Simulation summary

## RbIrGa4Ge2 (space group P4/mmm)
r2SCAN results
atomic volume: 19.9 A^3/atom

## monoclinic TlGaS2 (space group C2/c)
r2SCAN results
ΔE_f: -0.78 eV per atom

## Mg2CdTeSe2 (space group Imm2)
r2SCAN+rVV10 results
ρ: 4.28 g/cm3
E_hull (compound itself excluded from the hull): 64 meV/atom
cohesive energy: 3.23 eV per atom

## Sr2Sb (space group I4/mmm)
r2SCAN+rVV10 results
ρ: 4.43 g/cm3
E_hull (compound itself excluded from the hull): 30 meV/atom
cohesive energy: 3.29 eV per atom
DOS(E_F): 0.27 per eV per atom